{"compound": "NaSbSe2", "space_group": "R-3m, no. 166", "method": "DFT (r2SCAN)", "static ε_r": 120.6}
{"compound": "HfTiO4", "space_group": "Pnc2", "method": "DFT (r2SCAN)", "static ε_r": 31.8, "experimental value": "HfTiO4 (Pbcn): static permittivity = 33.3 (ceramic, quenched (high) form)"}